Calculated properties

We ran DFT (r2SCAN) on NbN [Fm-3m] (in uniaxial strain normal to (110), lateral lattice held) (remark: in r2SCAN the structure is unstable, or nearly so, even before it's strained) and found that its true stress at 18% elongation is 38.6 GPa, its true stress at 21% elongation is 41.7 GPa, its true stress at 24% elongation is 44.5 GPa, its true stress at 27% elongation is 47.0 GPa, its true stress at 30% elongation is 48.6 GPa and its true stress at 33% elongation is 49.4 GPa.
When an ordered alloy with V substituting for 1 of 16 Ru atoms in ruthenium [P63/mmc, hexagonal] (neutral Ru15V supercell, space group P-6m2, uniaxial tension along [0001], all other stress components relaxed) is calculated with DFT-PBEsol, the true stress at 11.2% elongation is 44.3 GPa, the true stress at 12.5% elongation is 43.6 GPa, the true stress at 13.8% elongation is 43.1 GPa and the true stress at 15% elongation is 41.9 GPa.
When hexagonal cobalt [P63/mmc, hexagonal] (stretched along [0001], otherwise unconstrained) is calculated with DFT (r2SCAN), the true stress at 1% elongation is 3.23 GPa, the true stress at 2.5% elongation is 7.92 GPa, the true stress at 5% elongation is 14.9 GPa, the true stress at 7.5% elongation is 20.5 GPa and the true stress at 10% elongation is 24.7 GPa.
When orthorhombic dimolybdenum carbide [Pbcn, orthorhombic] (ζ-Fe2N-type structure (a < c < b), uniaxial tension along [001], other stresses relaxed) is calculated with DFT (r2SCAN), the true stress at 1% elongation is 3.86 GPa, the true stress at 2.5% elongation is 9.31 GPa, the true stress at 5% elongation is 17.5 GPa, the true stress at 7.5% elongation is 24.3 GPa, the true stress at 10% elongation is 29.5 GPa and the true stress at 12.5% elongation is 33.1 GPa.
We ran DFT (r2SCAN) on an ordered alloy with Ca substituting for 1 of 16 Cu atoms in copper [Fm-3m, cubic] (neutral Cu15Ca cell of space group Im-3m, uniaxial tension along [110], other stress components relaxed) and found that its true stress at 7.5% elongation is 2.99 GPa and its true stress at 10% elongation is 2.21 GPa.
When an ordered alloy with Hf on 1 of 8 Ti sites in TiN [Fm-3m] (neutral Ti7HfN8 cell of symmetry Fm-3m, in tension along [100], other stresses relaxed) is calculated with RPBE, the true stress at 15% elongation is 27.2 GPa and the true stress at 17.5% elongation is 26.4 GPa.
When GaSb [F-43m] (in tension along [210], other stresses relaxed) is calculated with RPBE, the true stress at 30% elongation is 7.39 GPa.
We ran RPBE on cubic lithium fluoride [Fm-3m, cubic] (stretched along [111], otherwise unconstrained) (remark: past the first instability in r2SCAN) and found that its true stress at 17.5% elongation is 19.1 GPa, its true stress at 20% elongation is 21.0 GPa, its true stress at 22.5% elongation is 22.8 GPa, its true stress at 25% elongation is 24.3 GPa, its true stress at 27.5% elongation is 25.7 GPa and its true stress at 30% elongation is 26.8 GPa.
When cubic zirconium carbide [Fm-3m, cubic] (stretched along [110], otherwise unconstrained) is calculated with DFT (r2SCAN) (remark: past the first instability in r2SCAN), the true stress at 15% elongation is 42.7 GPa, the true stress at 17.5% elongation is 46.4 GPa, the true stress at 20% elongation is 49.3 GPa, the true stress at 22.5% elongation is 51.5 GPa, the true stress at 25% elongation is 53.0 GPa and the true stress at 27.5% elongation is 53.9 GPa.
We ran RPBE on PtAl2 [Fm-3m] (fluorite-type structure, in tension along [221], other stresses relaxed) and found that its true stress at 1% elongation is 1.16 GPa, its true stress at 2.5% elongation is 2.81 GPa, its true stress at 5% elongation is 5.68 GPa, its true stress at 7.5% elongation is 8.20 GPa and its true stress at 10% elongation is 9.96 GPa.
When Si [P63/mmc] (hexagonal-diamond structure, in tension along [0001], other stresses relaxed) is calculated with RPBE, the true stress at 1% elongation is 1.88 GPa, the true stress at 2.5% elongation is 4.56 GPa, the true stress at 5% elongation is 8.62 GPa, the true stress at 7.5% elongation is 12.1 GPa, the true stress at 10% elongation is 14.9 GPa and the true stress at 12.5% elongation is 17.0 GPa.
When tetragonal niobium trialuminide [I4/mmm, tetragonal] (D0₂₂ type, tensile loading along [001] superimposed on 4 GPa hydrostatic pressure held fixed, remaining stresses relaxed, stress and strain referred to the pressurized reference state) is calculated with DFT-PBEsol, the true stress at 1% elongation is 2.86 GPa, the true stress at 2.5% elongation is 6.98 GPa, the true stress at 5% elongation is 13.3 GPa, the true stress at 7.5% elongation is 18.8 GPa, the true stress at 10% elongation is 23.5 GPa and the true stress at 12.5% elongation is 27.4 GPa.